{"compound": "cuprite dicopper oxide", "method": "GW (G₀W₀@PBE)", "computed bandgap [eV]": 1.25, "lab value": "band gap = 2.1 eV (cuprite)"}
{"compound": "Mo3VS7Se", "space_group": "Cm", "system": "+3.38% shear strain between [001] and [010]", "method": "PBE+D3(BJ)", "computed bandgap [eV]": 0.00}
{"compound": "Hf4C3N", "space_group": "R-3m", "method": "r2SCAN+rVV10", "computed bandgap [eV]": 0.00}
{"compound": "SiGe7", "space_group": "Cm", "system": "(010) plane strained biaxially by +2%", "method": "LDA", "computed bandgap [eV]": 0.00}